{"formula": "5-layer stack of BN in Ab Ca Bc Ca Ab stacking", "case": "site order: bottom to top, uppercase = anion", "xc": "rev-vdW-DF2 with spin-orbit coupling", "remark": "not checked against measurements", "mean electrostatic potential at layer 2's atoms minus layer 1's (from the bottom) [mV]": -108.2, "mean electrostatic potential at layer 3's atoms minus layer 2's (from the bottom) [mV]": -135.0, "mean electrostatic potential at layer 4's atoms minus layer 3's (from the bottom) [mV]": 135.0, "mean electrostatic potential at layer 5's atoms minus layer 4's (from the bottom) [mV]": 108.2}
{"formula": "a 4-layer stack of MoS2 in AbA CaC AbA BaB stacking", "case": "sites lettered from the bottom, anions in capitals", "xc": "rev-vdW-DF2 with spin-orbit coupling", "remark": "not checked against measurements", "mean electrostatic potential at layer 2's atoms minus layer 1's (from the bottom) [mV]": 70.0, "mean electrostatic potential at layer 3's atoms minus layer 2's (from the bottom) [mV]": -62.0, "mean electrostatic potential at layer 4's atoms minus layer 3's (from the bottom) [mV]": -10.3}
{"formula": "4-layer stack of InSe in AbbA BaaB AccA CaaC stacking", "case": "site order: bottom to top, uppercase = anion", "xc": "r2SCAN+rVV10", "remark": "not checked against measurements", "mean electrostatic potential at layer 2's atoms minus layer 1's (from the bottom) [mV]": 14.7, "electron transfer upward from layer 1 to layer 2 [×10¹² cm⁻²]": -0.14, "mean electrostatic potential at layer 3's atoms minus layer 2's (from the bottom) [mV]": -1.7, "electron transfer upward from layer 2 to layer 3 [×10¹² cm⁻²]": 0.32, "mean electrostatic potential at layer 4's atoms minus layer 3's (from the bottom) [mV]": -13.7, "electron transfer upward from layer 3 to layer 4 [×10¹² cm⁻²]": 0.10}
{"formula": "5-layer stack of WS2 in AbA CaC AbA BcB CbC stacking", "case": "site order: bottom to top, uppercase = anion", "xc": "rev-vdW-DF2", "remark": "not checked against measurements", "mean electrostatic potential at layer 2's atoms minus layer 1's (from the bottom) [mV]": 68.5, "mean electrostatic potential at layer 3's atoms minus layer 2's (from the bottom) [mV]": -60.7, "mean electrostatic potential at layer 4's atoms minus layer 3's (from the bottom) [mV]": -61.3, "mean electrostatic potential at layer 5's atoms minus layer 4's (from the bottom) [mV]": -8.9}
{"formula": "5-layer stack of WSe2 in AbA BcB CaC AcA BaB stacking", "case": "site order: bottom to top, uppercase = anion", "xc": "HSE06 on r2SCAN+rVV10 geometries", "remark": "not checked against measurements", "mean electrostatic potential at layer 2's atoms minus layer 1's (from the bottom) [mV]": -37.2, "mean electrostatic potential at layer 3's atoms minus layer 2's (from the bottom) [mV]": -45.4, "mean electrostatic potential at layer 4's atoms minus layer 3's (from the bottom) [mV]": -0.2, "mean electrostatic potential at layer 5's atoms minus layer 4's (from the bottom) [mV]": 36.6}